## alpha-quartz SiO2 (space group P3221), N on O's site next to interstitial Li, net spin 1 μB at charge -1 and 0 μB at charge -2, in a metastable form at charge -1
HSE06 results
remark: one charge is never the lowest (negative U); the pair isn't bound at some charges; one vibration describes it poorly; such values missed their lab check
electron–phonon coupling strength (Huang–Rhys factor) in charge state -1, from the geometry of charge state -2: 34
effective phonon frequency ħΩ for charge state -1 in the -1/-2 configuration coordinate diagram: 63 meV
effective phonon frequency ħΩ for charge state -2 in the -1/-2 configuration coordinate diagram: 38 meV
FWHM at 0 K of the luminescence from hole capture by a centre of charge -2: 0.60 eV